DFT results

Q: What does r2SCAN+rVV10 give for a shorted capacitor of polar (Pca21) Hf0.5Zr0.5O2 (001) between Ta(110) electrodes (8 cation planes thick, ordered alloy, bcc Ta strained to fit the film, abrupt single-domain model, polarization counted from cubic fluorite, polarized from bottom to top, with one O moved from the film's outermost layer into the electrode at the bottom interface, one per 79 Å², neutral cell, planes counted from the interface that the polarization points away from) (remark: not checked against measurements)?
A: The LDOS at EF (cation plane 1) is 0.16 per eV per cation, the LDOS at EF (cation plane 2) is 0.0098 per eV per cation, the LDOS at EF (cation plane 3) is 0.00072 per eV per cation, the LDOS at EF (cation plane 4) is 6.8e-05 per eV per cation, the LDOS at EF (cation plane 5) is 8.8e-05 per eV per cation and the LDOS at EF (cation plane 6) is 0.0011 per eV per cation.